melt-quenched amorphous InGaZnO$_{4}$ (quench rate 270 K/ps), O atom (bonded to 1 In, 2 Ga and 1 Zn; 2.82 Å from the defect) at interstitial H (charge -1; as H on metal; nearest metals Ga at 1.6 Å, Zn at 2.5 Å, Zn at 2.8 Å, Ga at 3.1 Å and Ga at 3.2 Å) by r2SCAN (remark: such values missed their lab check; a learned potential made the glass; usually not the lowest form at this charge) -> C_Q (e²qQ/h) of ¹⁷O -1.74 MHz, EFG asymmetry parameter η 0.83